Simulation summary

Interstitial vanadium diffusion in α-quartz GeO₂ (P3₁21, no. 152) (2+ charge state, unpaired electrons: 3) was studied in r²SCAN, where its migration energy barrier along the [0 0 1] direction equals 0.32 eV and its upper bound to the energy barrier for migration in three dimensions equals 1.66 eV.
a SrGa₂Sb₂O₇(0001) slab (R32, no. 155) (outermost layer half a plane of Sr, subsurface 3 O) was studied in r²SCAN, where its surface energy σ equals 0.74 J m-2.
Within r²SCAN, a neutral Li vacancy in Li7TaO6 (R3) (site 9b at 0.02 0.73 0.56, Li-rich) is found to have a defect formation energy of 4.19 eV.
Within r2SCAN with HSE06 band edges, the point defect Va_{O} in palmierite-type Ba₃V₂O₈ (6c site at fractional coordinates (0, 0, 0.33), growth optimized for forming this defect) (remark: further charges may be stable) is found to have a formation energy (E_F = E_g/2) of -0.87 eV.
Within r²SCAN, a fcc Co(110) slab (outermost layer Co, subsurface Co) is found to have a surface energy σ of 2.75 J m-2. When Co (Fm-3m) is measured, the mean surface energy is 2.282 J/m² (high temperature, near melting point).
Within r2SCAN+rVV10 with HSE06 band edges, the point defect v_{Se} in CdGa₄Sb₄Se (R3m, no. 160) is found to have an acceptor ionization energy (−1/0) of 0.64 eV, an E_CBM - E(−1/0) of 0.16 eV, an E(−2/−1) - E_VBM of 0.65 eV and an E_CBM - E(−2/−1) of 0.15 eV.
Within r2SCAN+rVV10 with HSE06 band edges, the point defect Mg_{In} in chalcopyrite In₀.₅Al₀.₅As is found to have an acceptor ionization energy (−1/0) of 0.04 eV and an E_CBM - E(−1/0) of 1.60 eV.
Within r²SCAN, an orthorhombic Bi₂SiO₅(100) slab (Cmc2₁, no. 36) (outermost layer half a plane of O, subsurface Bi) is found to have an offset of the empty surface band minimum below the bulk CBM of 1.07 eV and a direction-averaged surface stress (tensile positive) of 0.2 N/m.